Simulation summary

Within HSE06+D3, MgSn3O4 in C2/m is found to have a volume per atom of 17.3 Å3/atom.
Within BEEF-vdW, IrRh5Al8 in P2/m, monoclinic is found to have a volume per atom of 15.1 Å3/atom.
Within DFT-PBEsol, a neutral Mg vacancy (VMg) in MgLa2YN in P4/mmm, tetragonal (30-atom supercell) is found to have a density of states N(E) averaged over approximately EF ± 0.4 eV of 0.911 states/eV per atom.
Neutral interstitial K (K_i) in potassium chromium disulfide (KCrS2) in R3m, rhombohedral (28-atom supercell, referenced to the pure elements) was studied in DFT-PBEsol, where its E_f equals 2.51 eV.
Within DFT-HSE06, MgRhNiIn in F-43m, cubic is found to have a density of states N(E) averaged over approximately EF ± 0.2 eV of 0.425 states/eV per atom and an average Fermi velocity of 5.575 10⁵ m/s.
B incorporated on the C sublattice (BC) in Sc2ZrAlC in P4/mmm, tetragonal (1 of 6 replaced) was studied in MACE-MPA-0 (machine-learned potential), where its substitution energy E_sub equals 1.30 eV.
A (100) slab of Rh5Pt2 in I4/mmm, tetragonal (t_film = 4.0 Å) was studied in DFT-HSE06, where its WF equals 4.43 eV.
The (100) surface of B5As3Sb2 in C2 (15.7 Å film) was studied in r2SCAN+D3(BJ), where its theoretical band gap Eg equals 0.48 eV.
Within PBEsol+DMFT, FeZn in P4/mmm, tetragonal is found to have a theoretical band gap Eg of 0.00 eV.
A (11-20) slab of HfPo in P6_3/mmc, hexagonal (t_film = 7.4 Å) was studied in DFT-HSE06, where its theoretical band gap Eg equals 0.00 eV.
Within DFT-r2SCAN, Pb incorporated on the Ge sublattice (PbGe) in FeAl6Ge2 in P31m, trigonal (1 of 12 replaced) is found to have a lattice parameter along the a axis of 6.769 angstrom, a cell parameter along the c axis of 3.637 angstrom and a relative change in volume per atom of 1.697 %.
A neutral Au vacancy (VAu) (next to 11 Au, 1 Ba and 1 Zn) in BaAu11Zn in P-1, triclinic (26-atom supercell) was studied in DFT-r2SCAN, where its average outward displacement of the defect's nearest neighbors equals -0.042 angstrom and its largest displacement of a host atom equals 0.214 angstrom.
Ir incorporated on the Pt sublattice (IrPt) (site 2 of 4) in Sc2NbPt9 in P4/mmm, tetragonal (1 of 18 replaced) was studied in rev-vdW-DF2 (remark: doubtful: it includes the strain energy of another functional's geometry), where its substitution energy E_sub equals 0.79 eV.
Within EV93, Bi incorporated on the Hf sublattice (BiHf) in pyrochlore gadolinium hafnate (1 of 8 replaced) is found to have a net spin magnetic moment per cell of 55 Bohr magnetons and a maximum local spin moment of 6.750 Bohr magnetons.
BaCdAsF in P4/nmm, tetragonal was studied in DFT-r2SCAN (remark: doubtful: it includes the strain energy of another functional's geometry), where its enthalpy of formation equals -2.10 eV per atom.
The (110) surface of Cu2HgGeS2Te2 in Fmm2 (5.8 Å film) was studied in DFT-PBEsol, where its electron affinity (EA) equals 5.06 eV.
A (110) slab of MnAu2Zn in Fm-3m, cubic (t_film = 4.4 Å) was studied in MACE-MPA-0 (machine-learned potential), where its surface energy per unit area equals 0.78 J/m2.
Within PET-MAD-S 1.6 (machine-learned potential), Au4Li3 in Immm, orthorhombic is found to have a bulk modulus B0 of 73 GPa.
Within DFT-PBEsol, a neutral Al-on-Zn antisite (AlZn) (4-fold site) in Sr2Zn3Al5 in P-4m2, tetragonal (30-atom supercell, referenced to the pure elements) is found to have an E_f of -0.23 eV.
Within EAM (force field), the (10-11) surface of Pd7Ag6 in R-3m (4.4 Å film) is found to have a surface energy per unit area of 1.20 J/m2.
Within DFT (LDA), an ultrathin sheet of PoHgSe2 in C2/m, monoclinic (number of layers: 2) is found to have an ionization energy of 5.10 eV.
Within PBEsol+D3(BJ), the (11-20) surface of MgBeSe2 in P3m1 (7.8 Å film) (remark: doubtful: it includes the strain energy of another functional's geometry) is found to have a surface energy per unit area of 0.68 J/m2.
Within DFT-r2SCAN, Ir2BiSbSe2 in P2_1, monoclinic is found to have an enthalpy of formation of -0.44 eV per atom.
Within DFT-r2SCAN, a (010) slab of Ag2SbF8 in C2/m, monoclinic (t_film = 7.7 Å) is found to have a theoretical band gap Eg of 0.00 eV.